DFT results

crystal & case & method & remark & mean Bader charge of the cations in cation layer 7 from the face the polarization points toward [e] & mean Bader charge of the cations in cation layer 8 from the face the polarization points toward [e] \\
\hline
unsupported (101) nanosheet comprising 8 cationic layers of orthorhombic Pca21-HfO$_{2}$ & biaxially strained by +3%, bare surfaces, polar axis [001] & r²SCAN+rVV10 & not checked against measurements; it may have no barrier to the lower form; only metastable & 2.62 & 2.57 \\
a free-standing (101) film of 8 cation layers cut from polar orthorhombic (Pca21) Hf0.5Zr0.5O2 & polar axis c, Hf and Zr in alternate planes, with 1 × (F⁻ added on the positive face and H⁺ added on the negative face) per 37 Å² cell & r²SCAN+rVV10 & not checked against measurements & 2.67 & 2.60 \\